Computed values

Crystal	Space group	System	Functional	Remark	Result
Ga2B3N5	Cm	neutral N vacancy (site 2 of 5), 30-atom cell	r2SCAN	-	net spin moment of the cell 0.999 μB; largest spin moment on one atom 0.173 μB
Ca2GeO4	Fddd	B substituting for Ge, 1 in 4	LDA	-	net spin moment of the cell 1 μB; largest spin moment on one atom 0.255 μB
Ga₇InSe₅Te₃	P3m1	Sn_Ga (site 3 of 7), substitution level 1/21	DD-RSH-CAM	doubtful	net spin moment of the cell 1 μB
FrMnCl3	P63/mmc	Al substituting for Mn, 1 in 6	PBEsol	-	net spin moment of the cell 24 μB; largest spin moment on one atom 4.273 μB